Simulation summary

HfZrO4 (Pc), Al on Zr's site next to Y on Hf's site, polar orthorhombic phase, Hf and Zr in alternate (001) planes, charge 0 | r2SCAN | q_Bader(O) for one atom 4.0 Å from the defect center -1.35 e | q_Bader(Hf) for one atom 4.5 Å from the defect center 2.65 e
a-Ta2O5 with OH coverage of 4.7 nm⁻², surface O atom (bonded to 2 Ta, and to Hf of the adsorbate; 1.9 Å below the adsorbate-free surface's top heavy atom) beside the adsorbed product of the step O-H* + O-Hf(NEtMe)3* → (O)2Hf(NEtMe)2* + HNEtMe (earlier: Hf(NEtMe)4 binds at O-H and loses NEtMe as HNEtMe), coverage 0.79 per nm² | r2SCAN on r2SCAN+rVV10 geometries (remark: one small patch, and a learned potential made the glass; the surface is metastable, as it has a lower form; the product may have lower forms) | Bader charge on O in the ground state -1.27 e | net Bader charge of the core-ionized oxygen atom, core-hole charge included -0.78 e
Cu2O(111) (clean surface), surface O atom (bonded to 3 Cu, and to Ga of the adsorbate; 0.4 Å below the adsorbate-free surface's top heavy atom) beside reacted GaEt3 (split into C4H10Ga (on O) and C2H5CuO (with CuO from the slab, with no bond to the surface)), coverage 0.81 per nm² | r2SCAN on r2SCAN+rVV10 geometries (remark: another termination may be more stable; the surface is metastable, as it has a lower form; includes a rearrangement of the slab; other products may be lower) | Bader charge on O in the ground state -1.15 e | net Bader charge of the core-ionized oxygen atom, core-hole charge included -0.76 e
a-InGaZnO4 with OH coverage of 6.9 nm⁻², surface O atom (bonded to 2 Zn, and to Zr of the adsorbate; 0.3 Å below the adsorbate-free surface's top heavy atom) beside the adsorbed product of the step O-H* + O-ZrCl3* → (O)2ZrCl2* + HCl (earlier: ZrCl4 binds at O-H and loses Cl as HCl), coverage 0.86 per nm² | r2SCAN on r2SCAN+rVV10 geometries (remark: one small patch, and a learned potential made the glass; the surface is metastable, as it has a lower form; the product may have lower forms) | Bader charge on O in the ground state -1.25 e | net Bader charge of the core-ionized oxygen atom, core-hole charge included -0.77 e
(10-10) surface of β-Si3N4 with NH2 and NH coverages of 4.5 and 4.5 nm⁻², O atom (in O2; bonded to O, and to Si of the surface; accepting an H bond from N) of reacted O3 (split into H2NO (with NH2 from the slab, with no bond to the surface) and O2 (on Si)), coverage 0.76 per nm² | r2SCAN on r2SCAN+rVV10 geometries (remark: other products may be lower) | Bader charge on O in the ground state -0.80 e
hydroxyl-covered β-Ga2O3(010) slab with 5.8 terminal and 5.8 bridging OH per nm² of surface, O atom (in C4H10GaO3; bonded to C and O) of the adsorbed product of the step O-GaEt2* + O3 → O-GaEt(CH2CH2-OOOH)* (earlier: GaEt3 binds at O-H and loses Et as C2H6), coverage 0.73 per nm² | r2SCAN on r2SCAN+rVV10 geometries (remark: the product may have lower forms) | Bader charge on O in the ground state -0.62 e
bare Ta(110) slab, O atom (in CO; bonded to C, and to 2 Ta of the surface) of the adsorbed product of the step Mo(CO)6 → Mo(CO)5* + CO*, coverage 0.81 per nm² | r2SCAN on r2SCAN+rVV10 geometries (remark: the product may have lower forms) | Bader charge on O in the ground state -1.19 e | net Bader charge of the core-ionized oxygen atom, core-hole charge included -0.77 e | gain in QTAIM electron population of the adsorbate due to the core hole (exaggerates the charge transfer) 0.78
hydroxylated (001) surface of anatase TiO2 with 4.7 terminal OH groups per nm², O atom (in CH3O3S; bonded to S, and to Ti of the surface; one of 2 alike) of the adsorbed product of the step OH* + MeSO3H → O3SMe* + H2O, coverage 0.78 per nm² | r2SCAN on r2SCAN+rVV10 geometries (remark: the real surface's full reconstruction is left out; the product may have lower forms) | Bader charge on O in the ground state -1.33 e | net Bader charge of the core-ionized oxygen atom, core-hole charge included -0.77 e | gain in QTAIM electron population of the adsorbate due to the core hole (exaggerates the charge transfer) 0.22
amorphous SiO2 with 2.1 OSiMe3 and 2.1 OH per nm², O atom (in C4H13HfO4; bonded to H, C and Hf) of reacted Hf(OMe)4 (turned into C4H13HfO4 (with H from the slab, on O)), coverage 0.69 per nm² | r2SCAN on r2SCAN+rVV10 geometries (remark: one small patch, and a learned potential made the glass; the surface is metastable, as it has a lower form; other products may be lower) | Bader charge on O in the ground state -1.22 e | net Bader charge of the core-ionized oxygen atom, core-hole charge included -0.77 e | gain in QTAIM electron population of the adsorbate due to the core hole (exaggerates the charge transfer) 0.10
m-HfO2, pair made of Li in an interstitial position and Zr at the Hf position, charge +1, atom: O with 1 Li at 1.81 Å, 2 Hf at 2.11 Å and 1 Zr at 2.18 Å, 1.8 Å from the defect | r2SCAN | ground-state Bader charge of O -1.35 e | Bader charge difference Δq of O (defective minus pristine crystal) -0.06 e
hexagonal La2O3, pair made of H in an interstitial position and Hf at the La position, charge 0, on the O site with 4 La at 2.37 to 2.45 Å, atom: O with 1 Hf at 2.18 Å and 4 La at 2.67 to 2.79 Å, 2.2 Å from the defect | r2SCAN | ground-state Bader charge of O -1.42 e | Bader charge difference Δq of O (defective minus pristine crystal) 0.02 e
cubic Y2O3, pair made of Zr at the Y position and F at the O position, charge -2, on the Y site with 6 O at 2.25 to 2.33 Å | r2SCAN (remark: the ground state's spin is unsure) | q_Bader(O) for one atom 4.0 Å from the defect center -1.44 e | q_Bader(Y) for one atom 4.2 Å from the defect center 2.23 e | q_Bader(O) for one atom 4.8 Å from the defect center -1.46 e | q_Bader(Y) for one atom 5.0 Å from the defect center 2.09 e | q_Bader(Y) for one atom 5.4 Å from the defect center 2.20 e
alpha-quartz GeO2, Y at the Ge position, charge -1, atom: O with 1 Ge at 1.70 Å and 1 Y at 2.11 Å, 2.1 Å from the defect | r2SCAN | ground-state Bader charge of O -1.29 e | Bader charge difference Δq of O (defective minus pristine crystal) -0.03 e
m-phase HfO2(010) film between TiN(001) contacts, O atom (bonded to 1 Si at 1.68 Å and 2 Hf at 2.15 to 2.31 Å; bonded to the added Si; 2.1 Å into the monoclinic HfO2(010) from the electrode's outer plane) at Si on Ti's site (0.5 Å outside the electrode's outer plane) in a stack | r2SCAN (remark: one small model of the interface; the stack has a lower, rebuilt form) | Bader charge on O in the ground state -1.54 e | number of extra electrons on the core-ionised atom in bands within approximately 1 eV of the Fermi level 0.00
baddeleyite (ZrO2), pair made of Sr at the Zr position and C at the O position, charge -2, on the O site with 4 Zr at 2.15 to 2.27 Å | r2SCAN | q_Bader(O) for one atom 3.7 Å from the defect center -1.28 e
hydroxylated (0001) slab of wurtzite ZnO (bridging OH: 5.6 nm⁻²), surface O atom (bonded to H and Zn, and to Zn of the adsorbate; 0.6 Å above the adsorbate-free surface's top heavy atom) beside the adsorbed product of the step O-ZnEt* + N2O → O-Zn(OEt)* + N2 (earlier: ZnEt2 binds at O-H and loses Et as C2H6), coverage 0.92 per nm² | r2SCAN on r2SCAN+rVV10 geometries (remark: the slab has an unscreened polarization field; the product may have lower forms) | Bader charge on O in the ground state -1.29 e | net Bader charge of the core-ionized oxygen atom, core-hole charge included -0.79 e
α-Al2O3 (0001) (hydroxylated, bridging OH: 15.3 nm⁻²), O atom (in a molecule with no bond to the surface; bonded to C and Si; accepting an H bond from O; one of 3 alike) of intact adsorbed SiPh(OMe)3, coverage 0.73 per nm² | r2SCAN on r2SCAN+rVV10 geometries | Bader charge on O in the ground state -1.39 e | net Bader charge of the core-ionized oxygen atom, core-hole charge included -0.79 e | gain in QTAIM electron population of the adsorbate due to the core hole (exaggerates the charge transfer) 0.07 | peak-to-peak variation of the initial-state oxygen 1s shift among like atoms 0.18 eV
MoP (P-6m2, hexagonal), O trapped at a vacancy of Mo, O next to 2 Mo and 4 P | r2SCAN | q_Bader(O) -1.05 e | Bader atomic volume of oxygen 9.8 Å^3
VC (Fm-3m), O migration by the interstitial mechanism, at rest O takes a site of C and pushes that atom out, at the highest saddle for diffusion in three dimensions, O next to 4 C and 4 V | r2SCAN (remark: run without spin, though r2SCAN would give the crystal moments) | q_Bader(O) -1.01 e | Bader atomic volume of oxygen 6.8 Å^3
In0.5Ga0.5As(110) (clean surface), O atom (bonded to H and C) of intact adsorbed acetic acid, coverage 0.69 per nm² | r2SCAN on r2SCAN+rVV10 geometries (remark: the alloy is an ordered stand-in) | Bader charge on O in the ground state -1.21 e
rhombohedral AlLaO3 (R-3c, rhombohedral), pair made of an O vacancy and an Al vacancy, charge -3 | r2SCAN (remark: the vacancy's electrons may be shared out unevenly) | O Bader charge averaged over 2 atoms located 3.4 Å from the center of the defect -1.58 e | O Bader charge averaged over 2 atoms located 3.5 Å from the center of the defect -1.58 e | La Bader charge averaged over 2 atoms located 3.7 Å from the center of the defect 2.13 e
one oxygen atom introduced into the amorphous TiB2 structure, in one cell, at the highest saddle of the easiest endless path, with nearby atoms B 1.75, Ti 2.00, Ti 2.02, Ti 2.02 Å away | r2SCAN (remark: a learned potential made the glass) | Bader atomic charge q(O) -1.31 e | est. partial vol. of O 6.5 Å^3 | maximum host-atom displacement d_max (found for boron) 0.25 Å
ZrC (Fm-3m, cubic), O trapped at a vacancy of Zr, O next to 5 Zr, host C displaced off the lattice sites | r2SCAN | q_Bader(O) -1.41 e | Bader atomic volume of oxygen 12.2 Å^3
MgO(111) (hydroxylated, bridging OH: 13.1 nm⁻²), surface O atom (bonded to 3 Mg, and to Mg of the adsorbate; level with the adsorbate-free surface's top heavy atom) beside the adsorbed product of the step O-Mg(C5H5)* + O3 → O-Mg(C5H5O3)* (earlier: MgCp2 binds at O-H and loses Cp as CpH), coverage 1.09 per nm² | r2SCAN on r2SCAN+rVV10 geometries (remark: the product may have lower forms) | Bader charge on O in the ground state -1.62 e | net Bader charge of the core-ionized oxygen atom, core-hole charge included -0.89 e